DFT results

| crystal | case | method | remark | result |
|---|---|---|---|---|
| β-gallium(III) oxide | V_Ga–S_O pair, CN(Ga site) = 4 O at 1.84 Å on average, CN(O site) = 3 Ga at 1.87 Å on average, total moment 1 μ_B in the 0 charge state and 0 μ_B in the -1 charge state | r²SCAN | the same atoms are lower as another defect; such values missed their lab check | E_rel (q = 0, from the q = -1 geometry) 1.03 eV; Huang–Rhys factor S for relaxation in charge state 0 from the geometry of charge state -1 32; effective harmonic phonon energy of the q = 0 potential energy curve in the 0/-1 configuration coordinate diagram 26 meV; E_rel (q = -1, from the q = 0 geometry) 1.19 eV; Huang–Rhys factor S for relaxation in charge state -1 from the geometry of charge state 0 34; effective harmonic phonon energy of the q = -1 potential energy curve in the 0/-1 configuration coordinate diagram 30 meV |
| SiBr4 on Si(111) terminated by one H atom per surface Si atom | non-dissociative adsorption, θ = 0.87 nm⁻² | r2SCAN+rVV10 | - | E_def(surface) 0.00 eV; E_def(adsorbate) 0.00 eV; interaction energy of the deformed adsorbate and surface -0.32 eV; change in nonlocal dispersion energy on adsorption -0.27 eV; adsorption ΔZPE 0.01 eV; highest-frequency harmonic mode of the adsorbate 491 cm-1 |
| reaction Ir(hfac)(CO)2* + O* → Ir(CF3C(O)CC(CF3)O)(CO)2* + OH* on Ir(211) precovered with 5.5 O per nm² | 1.82 nm² cell, hfac: hexafluoroacetylacetonate | RPBE//rev-vdW-DF2 | the layer rearranges into a higher form than its reference, and a lower one may exist; the search may have missed a lower arrangement of the layer; the clean surface's cell may differ in width | ΔE_a,app (covered − clean), with gas-phase reference states 2.80 eV |
| Si0.5Ge0.5(100)-(2×1):H (one H per dimer atom) | etch step (*Ge)(*GeH)(*Si)SiH + H2O2(g) → (*GeH)(*Si)SiH(OH) + *Ge(OH) (H2O2 breaking the Si-Ge back bond), scission of the 2.40 Å bond at the Si center initially coordinated by one H (1.49 Å), one Si (2.36 Å) and two Ge (2.40, 2.45 Å), 1.22 nm² cell | r2SCAN+rVV10 | its k-points omit Γ, so the gap may be too wide; one random arrangement of the alloy | E_HOMO (slab, before reaction, vs. vacuum) -5.06 eV; slab LUMO energy vs. vacuum before the reaction step -3.38 eV; vacuum-referenced energy of the slab's highest occupied state after reaction and desorption of any volatile product -4.96 eV; lowest unoccupied orbital energy ε_LUMO of the slab relative to E_vac (post-step, any volatile product removed) -3.14 eV |
| bilayer of GaSe-type Ga2SSe (S-Ga-Ga-Se from the bottom) on HfS2 in AbC AccA stacking | site letters run upward, cations lowercase and anions uppercase, layers constrained to equal in-plane lattice constants | HSE06-D3(BJ) on r2SCAN+rVV10 geometries | not checked against measurements | electrostatic potential difference (vacuum above minus vacuum below) 199.3 mV |
| breaking of the boron–oxygen bond of B(OH)2–OSi(OH)3, a molecular model of borosilicate glass, by the F⁻ anion in water | 6 extra explicit H2O, [etchant] = 1 M, associative pathway | ωB97M-V/SMD//B3LYP-D4 | this method missed its lab check | Gibbs energy change ΔG for forming the prereaction complex from the separated reactants at 25 °C 1.6 kJ mol⁻¹; first transition-state free energy referenced to the reactants at infinite separation (boron–fluorine bond formation, 25 °C) 24.7 kJ mol⁻¹; Gibbs energy of the addition intermediate at 25 °C measured from the isolated reactants -9.8 kJ mol⁻¹; Gibbs free energy of TS2 (B–O bond cleavage) relative to the separated reactants at 25 °C 46.6 kJ mol⁻¹; G_rel of the product complex (25 °C, reference: infinitely separated reactants) -2.9 kJ mol⁻¹ |
| amorphous In-Ga-Zn oxide (In:Ga:Zn = 1:3:6) | In atom (bonded to 5 O; to 6 O without the defect; 2.45 Å from the defect) at an O vacancy holding one H (charge -1; as H on metal; the missing O was bonded to 3 In and 1 Zn; nearest metals In at 2.1 Å, Zn at 2.3 Å, In at 2.4 Å, In at 2.4 Å and In at 3.1 Å) | LAK on r2SCAN geometries | such values missed their lab check, which had only other elements; a learned potential made the glass; it may ionize in a larger cell; metals trap two of the electrons, and in HSE06 such forms are almost never as stable as charge +1 | ¹¹⁵In NQCC (C_Q) -166 MHz |
| zinc-blende gallium arsenide | H_i–O_As pair, total magnetization (μB): 1 for q = +1, 0 for q = 0, metastable minimum for q = 0 | HISS | one charge is never the lowest (negative U); it has rearranged away from the named sites; from an extrapolated curve; such values missed their lab check | E_rel (q = +1, from the q = 0 geometry) 1.02 eV |
| In2O3 in the amorphous phase | H atom (of a hydroxyl; nearest O at 0.986 and 1.88 Å; its O has In at 2.23 Å (which has 6 O), In at 2.38 Å (5 O), In at 2.59 Å (5 O)) at interstitial H (charge -1; as a hydroxyl; nearest metals In at 2.5 Å, In at 2.6 Å, In at 2.8 Å, In at 2.9 Å and In at 3.0 Å) | LAK on r2SCAN geometries | such values missed their lab check, which had only other elements; a learned potential made the glass; it may ionize in a larger cell; metals trap two of the electrons, and in HSE06 such forms are almost never as stable as charge +1; includes a lasting rearrangement of the glass | ²H quadrupole coupling constant C_Q 0.231 MHz; EFG asymmetry parameter η 0.07 |
| unpassivated AlN(10-10) surface | etch step *AlBr + HBr(g) → *AlBr-Br + H (on 1 N), where Br is shared with Al (HBr splitting its H-Br bond; once the site has reacted with 1 HBr), in-plane cell area of 0.93 nm² | RPBE//r2SCAN+rVV10 | not checked against measurements; a barrierless path may exist; the molecule first splits at other atoms | E_a from an intermediate 0.22 eV; barrier height relative to the separated reactants -0.21 eV |
| Y2O3 glass | reaction Y-O + HCl → Y-Cl + H-O of one molecule with one Y-O bond, local geometry of one bond selected for a low transition state: length 2.19 Å, Y–O–Y angles involving it 113° and 124°, 6 O nearest neighbours at the attacked Y, 3 Y at the leaving O | PBE0-D3(BJ) on r2SCAN+rVV10 geometries | the same calculation in r2SCAN+rVV10 missed its lab check on reaction energies; a learned potential made the glass; other bonds change too; the search is unsure in glasses with a metal; the molecule falls apart with no barrier; the attacked bond doesn't fully break | energy of the product minus that of the free molecule plus the empty glass -1.49 eV |
| indium zinc oxide (amorphous, 2 In per 1 Zn) | O atom (bonded to 3 In; 3.76 Å from the defect) at an O vacancy (charge +2; the missing O was bonded to 3 In; nearest metals In at 2.4 Å, In at 2.5 Å, Zn at 2.8 Å, In at 3.2 Å and In at 3.4 Å) | LAK on r2SCAN geometries | such values missed their lab check; a learned potential made the glass | NQCC C_Q for ¹⁷O 4.11 MHz |